Simulation summary

## rhombohedral Cs2KAl3F12 (cesium potassium aluminum fluoride) (space group #166)
DFT-r2SCAN results
average Bader volume of Cs: 35.6 Å^3
average Bader volume of K: 18.2 Å^3
average Bader volume of Al: 3.0 Å^3
average Bader volume of F: 14.4 Å^3

## monoclinic Tl3Nd2HoS6 (thallium neodymium holmium sulfide) (space group #12)
r2SCAN+rVV10 results
average Bader volume of Tl: 30.0 Å^3
average Bader volume of Nd: 19.0 Å^3
average Bader volume of Ho: 15.4 Å^3
average Bader volume of S: 29.8 Å^3

## orthorhombic Rb2USe2S2 (space group #71)
r2SCAN+rVV10 results
average Bader volume of Rb: 28.6 Å^3
average Bader volume of U: 18.5 Å^3
average Bader volume of Se: 35.2 Å^3
average Bader volume of S: 36.6 Å^3

## orthorhombic Sc4HfAs5 (scandium hafnium arsenide) (space group #71)
DFT-r2SCAN results
average Bader volume of Sc: 11.0 Å^3
average Bader volume of Hf: 14.2 Å^3
average Bader volume of As: 28.9 Å^3

## orthorhombic C6H4B2O4 (space group #61)
r2SCAN+rVV10 results
average Bader volume of C: 9.6 Å^3
average Bader volume of H: 9.2 Å^3
average Bader volume of B: 2.3 Å^3
average Bader volume of O: 14.7 Å^3

## Sr2NiSn8 (space group P4/mmm)
DFT-r2SCAN results
average Bader volume of Sr: 18.5 Å^3
average Bader volume of Ni: 15.8 Å^3
average Bader volume of Sn: 29.3 Å^3

## orthorhombic intermetallic LaIrSn (space group #62)
DFT-r2SCAN results
average Bader volume of La: 21.5 Å^3
average Bader volume of Ir: 26.9 Å^3
average Bader volume of Sn: 21.4 Å^3

## orthorhombic Ta6Cr3Fe3C2 (tantalum chromium iron carbide) (space group #44)
DFT-r2SCAN results
average Bader volume of Ta: 14.3 Å^3
average Bader volume of Cr: 12.5 Å^3
average Bader volume of Fe: 13.7 Å^3
average Bader volume of C: 11.0 Å^3

## orthorhombic intermetallic Ca3AgSn (space group #63)
DFT-r2SCAN results
average Bader volume of Ca: 17.9 Å^3
average Bader volume of Ag: 45.0 Å^3
average Bader volume of Sn: 51.0 Å^3

## Rb4ScSbCl12 (space group P4/mmm)
r2SCAN+rVV10 results
average Bader volume of Rb: 27.3 Å^3
average Bader volume of Sc: 9.4 Å^3
average Bader volume of Sb: 12.2 Å^3
average Bader volume of Cl: 30.8 Å^3

## tetragonal Ti5PtSb2 (titanium platinum antimonide) (space group #140)
DFT-r2SCAN results
average Bader volume of Ti: 12.3 Å^3
average Bader volume of Pt: 24.0 Å^3
average Bader volume of Sb: 29.0 Å^3

## triclinic C16H10F10KNO (space group #2)
r2SCAN+rVV10 results
average Bader volume of K: 19.2 Å^3
average Bader volume of C: 8.5 Å^3
average Bader volume of O: 13.3 Å^3
average Bader volume of N: 13.6 Å^3
average Bader volume of H: 6.8 Å^3
average Bader volume of F: 15.2 Å^3

## monoclinic KCu2(SO4)2(OH)2 (space group #12)
DFT-r2SCAN results
average Bader volume of K: 18.4 Å^3
average Bader volume of Cu: 9.0 Å^3
average Bader volume of H: 2.2 Å^3
average Bader volume of S: 3.5 Å^3
average Bader volume of O: 14.6 Å^3

## rhombohedral MnAl2TiO6 (manganese aluminum titanium oxide) (space group #146)
r2SCAN+U results
average Bader volume of Mn: 9.5 Å^3
average Bader volume of Al: 3.2 Å^3
average Bader volume of Ti: 7.0 Å^3
average Bader volume of O: 12.1 Å^3

## tetragonal intermetallic Sr2PdAg3Sn4 (space group #115)
DFT-r2SCAN results
average Bader volume of Sr: 20.7 Å^3
average Bader volume of Pd: 24.4 Å^3
average Bader volume of Ag: 24.7 Å^3
average Bader volume of Sn: 27.6 Å^3

## CaLaInGa (space group F-43m)
DFT-r2SCAN results
average Bader volume of Ca: 15.2 Å^3
average Bader volume of La: 25.9 Å^3
average Bader volume of In: 37.1 Å^3
average Bader volume of Ga: 33.2 Å^3

## tetragonal intermetallic TiVBi (space group #139)
r2SCAN+rVV10 results
average Bader volume of Ti: 13.3 Å^3
average Bader volume of V: 16.0 Å^3
average Bader volume of Bi: 35.7 Å^3

## monoclinic C5H4ClNO2 (space group #14)
r2SCAN+rVV10 results
average Bader volume of C: 8.6 Å^3
average Bader volume of H: 4.0 Å^3
average Bader volume of O: 16.2 Å^3
average Bader volume of N: 13.1 Å^3
average Bader volume of Cl: 30.6 Å^3

## tetragonal intermetallic Ba2Au3Ga4Al (space group #115)
DFT-r2SCAN results
average Bader volume of Ba: 25.4 Å^3
average Bader volume of Au: 27.5 Å^3
average Bader volume of Ga: 19.3 Å^3
average Bader volume of Al: 16.0 Å^3

## tetragonal intermetallic CaLaAg2 (space group #123)
DFT-r2SCAN results
average Bader volume of Ca: 15.4 Å^3
average Bader volume of La: 24.6 Å^3
average Bader volume of Ag: 32.8 Å^3

## Y2Ag2SeS3 (space group Cm)
DFT-r2SCAN results
average Bader volume of Ag: 20.4 Å^3
average Bader volume of Y: 14.6 Å^3
average Bader volume of Se: 29.7 Å^3
average Bader volume of S: 27.0 Å^3

## orthorhombic BaVN2 (barium vanadium nitride) (space group #64)
DFT-r2SCAN results
average Bader volume of Ba: 24.7 Å^3
average Bader volume of V: 8.9 Å^3
average Bader volume of N: 16.3 Å^3

## monoclinic intermetallic Sr2Mg3Zn2 (space group #12)
DFT-r2SCAN results
average Bader volume of Sr: 23.4 Å^3
average Bader volume of Mg: 17.4 Å^3
average Bader volume of Zn: 45.5 Å^3

## hexagonal Hf6NiP2 (hafnium nickel phosphide) (space group #189)
DFT-r2SCAN results
average Bader volume of Hf: 16.3 Å^3
average Bader volume of Ni: 18.6 Å^3
average Bader volume of P: 22.4 Å^3